- WMoSeTeS2 (P3m1): DFT (PBEsol) (remark: doubtful: it includes the strain energy of another functional's geometry) ΔH_mix relative to WMoSeTe3 (P3m1) and WMoSeS3 (P3m1) 18.32 meV/atom
- rhombohedral BaTiO3, with -1% equibiaxial strain applied parallel to (0001): WC theoretical widest band gap in the vicinity of the Fermi level 2.563 eV, theoretical highest occupied to lowest unoccupied eigenvalue gap 2.563 eV; vs measured: unstrained BaTiO3 (tetragonal, P4mm): band gap 3.2 eV
- Li2CN2 (I4/mmm), Si incorporated on the N sublattice, 1 out of 18: PW91 total magnetic moment per cell 1 μB, maximum local spin moment 0.205 μB
- ordered HgS0.5Se0.5 (P3m1): DFT (PBE) lattice parameter a 4.337 angstrom, c lattice constant 7.104 angstrom
- β-Ag2Te(010) surface (P21/c), 6.8 Å thick film: r2SCAN+D4 electron affinity 4.04 eV
- InAlPSb (R3m): DFT (PBE) (remark: doubtful: it includes the strain energy of another functional's geometry) ΔE_f -0.24 eV per atom
- GeSb2Se2Te2, neutral vacancy on the Ge sublattice in a sheet, supercell of 28 atoms: HSE06@PBE (remark: doubtful) electron affinity 4.92 eV
- Hf2ZrTiO8 (I-42m), neutral Hf vacancy, 24-atom cell, from the pure elements: SevenNet-0 (machine-learned potential) E_form 15.89 eV
- Pb5SSe4 (Immm), (100) surface, 8.7 Å film: DFT (PBE) average distance from each atom to its closest neighbor 2.850 angstrom, extent of the slab's atomic coordinates along the surface normal 6.627 angstrom, minimum interatomic distance 2.761 angstrom
- layered LiTiO2, Zn incorporated on the Li sublattice, 1 out of 7: DFT (PBEsol) density of states within about 0.4 eV of the Fermi energy 0.356 states/eV per atom
- HfZrWN3 (C2): vdW-DF-cx volume per atom 11.2 A^3/atom
- HfO2 (P42/nmc): DFT-LDA (remark: doubtful: it includes the strain energy of another functional's geometry) ΔE_f -3.97 eV per atom; vs measured: HfO2 (phase not stated): formation enthalpy -271.1 kcal/mol (298 K)